Computed values

Calculations on a surface Ru atom (bonded to 2 H and 9 Ru, and to N of the adsorbate; 0.1 Å above the adsorbate-free surface's top heavy atom; one of 2 alike) beside intact adsorbed NH2 on H-covered Ru(0001) (θ = 1 ML, fcc sites) (surface concentration Γ = 0.99 nm⁻²) with RPBE ΔSCF on r²SCAN+rVV10 geometries (remark: at best metastable, as a reacted form is lower; a bond of the surface opens) yield a core-level Ru 3d5/2 binding energy (from the Fermi level, calibrated to one measured line) of 280.00 eV and a core-level Ru 3d5/2 binding-energy shift (relative to the substrate's own line) of 0.01 eV.